{"compound": "rhombohedral InSi2", "space_group": "R-3m", "method": "r2SCAN", "electronic density of states near the Fermi level (within about 0.2 eV) [states/eV per atom]": 0.240, "mean Fermi velocity ⟨v_F⟩ [10⁵ m/s]": 12.34, "direction-averaged Drude plasma frequency [eV]": 6.977, "intraband plasma frequency ω_p (E ∥ ab) [eV]": 5.743, "bare c-axis plasma frequency ω_p,c [eV]": 8.948, "direction-averaged ρλ [10⁻¹⁶ Ω m²]": 13.59}
{"compound": "cubic AlB3N4", "space_group": "P-43m", "system": "+3% uniaxial strain along [111]", "method": "TASK", "calculated bandgap energy [eV]": 4.6}
{"compound": "cubic AgAl7", "space_group": "Fm-3m", "method": "EAM (force field)", "G_VRH [GPa]": 26.65, "Hill-averaged Young's modulus [GPa]": 72.63, "c11 [GPa]": 116.6, "c12 [GPa]": 73.93, "c44 [GPa]": 30.92, "Poisson's ratio (Hill)": 0.363}
{"compound": "MnWV4", "space_group": "F-43m", "method": "HSE06", "heat of formation [eV per atom]": 0.1}
{"compound": "InGaPBi", "space_group": "P3m1", "method": "r2SCAN", "heat of formation [eV per atom]": -0.2}
{"compound": "In4GaN5", "space_group": "Imm2", "method": "PET-OMat-S (machine-learned potential)", "elastic Debye temperature θ_D [K]": 415.9}
{"compound": "rhombohedral CdMg2S2Se", "space_group": "R3m", "system": "at 2 GPa", "method": "r²SCAN+D4", "calculated minimum direct energy gap [eV]": 2.231}
{"compound": "YCuP", "space_group": "P-62m", "method": "r²SCAN+SOC", "electronic density of states near the Fermi level (within about 0.2 eV) [states/eV per atom]": 0.791}
{"compound": "cubic MgY3C", "space_group": "Pm-3m", "system": "+3% uniaxial strain along [110], other dimensions held", "method": "PBEsol", "lowest zone-center optical phonon frequency (negative if imaginary) [cm-1]": 92.68}
{"compound": "orthorhombic In2Ga4AlP7", "space_group": "Imm2", "system": "+2% uniaxial strain along [100], other dimensions held", "method": "r2SCAN", "energy relative to the unstrained structure [meV/atom]": 4.064, "uniaxial stress σ (positive in tension) [GPa]": 2.937}
{"compound": "CaAl2TiO6", "space_group": "R3", "method": "HSE06", "calculated minimum direct energy gap [eV]": 4.976}
{"compound": "trigonal Pb2Si", "space_group": "P3m1", "method": "PET-MAD-S 1.6 (machine-learned potential)", "remark": "without LO-TO splitting", "highest Γ-point phonon frequency [cm-1]": 287}
{"compound": "trigonal Hf2Pt2Se7Te", "space_group": "P3m1", "method": "rVV10", "lowest zone-center optical phonon frequency (negative if imaginary) [cm-1]": 17.10}
{"compound": "rhombohedral BaIrNiCu", "space_group": "R3m", "system": "+1.6% biaxial strain in the (0001) plane, other dimensions held", "method": "PBEsol", "electronic density of states near the Fermi level (within about 0.2 eV) [states/eV per atom]": 0.804, "mean Fermi velocity ⟨v_F⟩ [10⁵ m/s]": 2.135, "energy relative to the unstrained structure [meV/atom]": 9.932, "average in-plane stress (tensile positive) [GPa]": 4.694}
{"compound": "tetragonal RbNbO3", "space_group": "P4mm", "method": "HSE06", "highest phonon frequency at q = 0 for the cell used in the calculation [cm-1]": 922.2}
{"compound": "orthorhombic MgAlGaO4", "space_group": "Cmc2_1", "method": "HSE06", "highest phonon frequency at q = 0 for the cell used in the calculation [cm-1]": 782.1, "energy relative to the composition-weighted average of MgAl2O4 and MgGa2O4 in their Cmcm forms [meV/atom]": 6.121}